MnNi₂Bi [No. 123] / PET-OMat-S (machine-learned potential) / B0 70 GPa
CuZnAs [No. 186] / GGA-PBEsol / B0 81 GPa
BaSrO₂ [No. 123] / GGA-PBEsol / B0 84 GPa
VPt₃ [No. 221] / HSE06 hybrid DFT / B0 240 GPa
C₆N₄ [No. 215] / HSE06+D3(BJ) / B0 348 GPa
SrInAlSe₄ [No. 125] / MACE-MPA-0 (machine-learned potential) / B0 28 GPa
In2Ga2AlSb5 [C222] / PET-OMat-S+D3(BJ) (machine-learned potential) / B0 46 GPa
Mn₅Ge [No. 155] / r2SCAN meta-GGA (remark: not the ground state; doubtful) / B0 79 GPa
Ga₄C₂SSe [No. 82] / PET-OMat-S+D3(BJ) (machine-learned potential) / B0 102 GPa
AuNiS₂ [No. 13] / PET-OMat-S (machine-learned potential) / B0 91 GPa
CaNiBr₆ [No. 148] / PET-OMAD-S (machine-learned potential) / B0 31 GPa
MgGeTe₂ [No. 123] / PET-OMAD-S (machine-learned potential) / B0 52 GPa
NiMnO₂F₂ [No. 65] / rVV10 (remark: not the ground state) / B0 137 GPa
Zr₄WMn₅ [No. 123], on the lattice of Ti4WMn5 / r2SCAN meta-GGA / B0 287 GPa
PtCo₃Al₄ [No. 123] / r2SCAN meta-GGA / B0 202 GPa
NbCr₃Al₂C₂ [No. 156] / r2SCAN meta-GGA / B0 195 GPa
SrNiBr₆ [No. 148] / r2SCAN meta-GGA / B0 26 GPa
Ca3BeN2O [P4/mmm] / HISS / B0 103 GPa
Sc₃Zn₄ [No. 139] / GGA-PBEsol / B0 79 GPa
SrY₄S₅ [No. 166] / PET-OMat-S (machine-learned potential) / B0 79 GPa
Sc₃AsS₃ [No. 8] / MACE-MPA-0 (machine-learned potential) / B0 26 GPa
WRu₂Zn [No. 123] / GGA-PBEsol / B0 256 GPa
Ca₂SnTe₃ [No. 164] / MACE-MPA-0 (machine-learned potential) / B0 37 GPa
NaK₃ZrSe₂S₂ [No. 35] / PET-MAD-S 1.6+D3(BJ) (machine-learned potential) / B0 9 GPa